CsRbPdH$_4$ in P$\bar{4}$n2, no. 118 was studied in r2SCAN, where its highest zone-center phonon frequency of the computed cell equals 1870 cm⁻¹ and its ΔE$_{mix}$ vs. P42/mnm Cs$_2$PdH$_4$ and P42/mnm Rb$_2$PdH$_4$ equals 6.993 meV per atom.
Within r2SCAN+D3(BJ)-ATM, K$_2$NaBi in P6$_3$/mmc, no. 194 is found to have a hole effective mass m$_h$* harmonically averaged over directions of 0.622 m_0.